Simulation summary

* Ta2Ru3Ga (P4/mmm): r2SCAN average interband ε₂ between 800 and 2500 nm 21
* Ta2MoIr (P4/mmm): r2SCAN average interband ε₂ between 800 and 2500 nm 28